Calculated properties

1. reaction WF6(g) + 7/2 SiH4(g) → WSi2(s) + 3/2 SiF4(g) + 7 H2(g): rev-vdW-DF2 (remark: this method missed its lab check, putting depositions too far uphill) electronic reaction energy -6.32 eV, reaction free energy with each gas at 1 bar (200 °C) -8.39 eV, reaction free energy with each gas at 1 bar (300 °C) -8.78 eV, reaction free energy with each gas at 1 bar (400 °C) -9.19 eV
2. reaction 3/4 Mo3Si(s) + MoI4(g) → 1/4 Mo5Si3(s) + 2 MoI2(s): RPBE//rev-vdW-DF2 (remark: this method missed its lab check, putting depositions too far uphill) electronic reaction energy -0.89 eV, reaction free energy with each gas at 1 bar (200 °C) 0.30 eV, reaction free energy with each gas at 1 bar (300 °C) 0.53 eV, reaction free energy with each gas at 1 bar (400 °C) 0.76 eV
3. the reaction CoCp2(g) + 2 Al(CH3)2Cl(g) + 6 H2(g) → CoAl(s) + Al(CH3)Cl2(g) + 2 CH3CHCH2(g) + 2 C2H4(g) + CH3(g) + 2 CH4(g): rev-vdW-DF2 (remark: this method missed its lab check, putting depositions too far uphill) electronic reaction energy -2.59 eV, reaction free energy with each gas at 1 bar (200 °C) -1.49 eV, reaction free energy with each gas at 1 bar (300 °C) -1.44 eV, reaction free energy with each gas at 1 bar (400 °C) -1.37 eV
4. reaction 23 TiAl(s) + AlH3(N(CH3)3)(g) → 12 TiAl2(s) + Ti2N(s) + 6 TiH2(s) + 3 TiC(s): optB88-vdW//rev-vdW-DF2 (remark: this method missed its lab check, putting depositions too far uphill) electronic reaction energy -14.80 eV, reaction free energy with each gas at 1 bar (200 °C) -13.59 eV, reaction free energy with each gas at 1 bar (300 °C) -13.19 eV, reaction free energy with each gas at 1 bar (400 °C) -12.82 eV